Calculated properties

[LDA] 8-formula-unit perovskite BaTiO3 supercell with 4 K for Ba and 4 Ta for Ti, one quasi-random cell, stress-free, space group Cc, pseudocubic axes a ≤ b ≤ c (remark: not checked against measurements; includes local shifts around the defects): mean polar displacement of Ti along a = 0.042 Å, mean polar displacement of Ti along b = 0.095 Å, mean polar displacement of Ti along c = 0.095 Å
[r²SCAN+rVV10] a (001) superlattice of anatase TiO2 and HfO2, 5 and 1 cation planes in turn, stress-free, space group C2, the ideal anatase cell's axes a ≤ b (remark: not checked against measurements; functionals disagree on whether it's polar): mean polar displacement of Ti along a = 0.003 Å, mean polar displacement of Ti along b = 0.003 Å, mean polar displacement of Ti along c = 0.000 Å, ionic polarization from formal charges = 0.6 μC/cm²
[PBEsol] perovskite (PbTiO3)_8 containing 2 substitutional Zr at Ti positions, one quasi-random cell, stress-free, space group P4mm, pseudocubic axes a ≤ b ≤ c (remark: not checked against measurements; functionals give different forms of the perovskite cell; includes local shifts around the defects): mean polar displacement of Ti along a = 0.000 Å, mean polar displacement of Ti along b = 0.000 Å, mean polar displacement of Ti along c = 0.375 Å